First-principles data

Task: estimate the r2SCAN result for trigonal ordered Al0.5Ga0.5N [P3m1, no. 156].
Answer: C13 100.3 GPa, C33 397.7 GPa, C44 107.2 GPa, ν (Hill average) 0.252, theoretical Vickers hardness (H_v, empirical model) 18.35 GPa and longitudinal wave velocity of the polycrystalline aggregate 8.789 km/s

Task: estimate the r2SCAN result for tetragonal Ca1 N1 O2 Ta1 [P4/mmm, no. 123].
Answer: C13 100.3 GPa, C33 463.7 GPa, C44 106.5 GPa, ν (Hill average) 0.254, longitudinal wave velocity of the polycrystalline aggregate 7.496 km/s and shear sound speed (polycrystalline) 4.305 km/s

Task: estimate the PBEsol result for hexagonal Ag1 Ca2 Li1 P2 [P-6m2, no. 187].
Answer: C13 29.83 GPa, C33 78.15 GPa, C44 38.40 GPa, ν (Hill average) 0.230, longitudinal wave velocity of the polycrystalline aggregate 5.662 km/s and shear sound speed (polycrystalline) 3.352 km/s

Q: What does PBEsol give for YIn3AlN5 [R3m]?
A: The C13 is 86.96 GPa, the C33 is 268.3 GPa, the C44 is 12.61 GPa and the ν (Hill average) is 0.390.

Task: estimate the LDA result for trigonal Ba2 Pb1 Te3 [P-3m1, no. 164].
Answer: C13 35.80 GPa, C33 58.94 GPa, C44 36.78 GPa, ν (Hill average) 0.290, longitudinal wave velocity of the polycrystalline aggregate 3.325 km/s and shear sound speed (polycrystalline) 1.808 km/s

Q: What does r2SCAN give for rhombohedral In1 N1 Ti2 [R-3m, no. 166]?
A: The C13 is 107.2 GPa, the C33 is 258.9 GPa, the C44 is 79.16 GPa, the ν (Hill average) is 0.260, the longitudinal wave velocity of the polycrystalline aggregate is 6.276 km/s and the shear sound speed (polycrystalline) is 3.576 km/s.

Q: What does rev-vdW-DF2 give for tetragonal In1 Pt3 [I4/mmm, no. 139]?
A: The C13 is 185.4 GPa, the C33 is 249.9 GPa, the C44 is 68.51 GPa, the ν (Hill average) is 0.383, the longitudinal wave velocity of the polycrystalline aggregate is 3.944 km/s and the shear sound speed (polycrystalline) is 1.717 km/s.

Q: What does HSE06 give for CaPtPd2 [P4/mmm]?
A: The C13 is 101.4 GPa, the C33 is 152.0 GPa, the C44 is 67.09 GPa, the ν (Hill average) is 0.332, the longitudinal wave velocity of the polycrystalline aggregate is 4.051 km/s and the shear sound speed (polycrystalline) is 2.032 km/s.